DFT results

Within PBEsol ΔSCF on r²SCAN+rVV10 geometries, a Mo atom (in ClMo; bonded to Cl, and to 3 Ta of the surface) of reacted MoO2Cl2 (split into ClMo (on Ta), 2 × O (on Ta) and Cl (on Ta)) on bare θ-TaN(0001), ending in Ta (coverage 1.12 per nm²) (remark: not checked against measurements; the surface is metastable, as it has a lower form; other products may be lower; less sure for a transition metal in a compound) is found to have a core-level Mo 3d5/2 binding-energy shift (relative to Mo bonded to 2 O and 2 Cl in gaseous MoO2Cl2, after adding the adsorbate-free surface's work function) of -6.96 eV.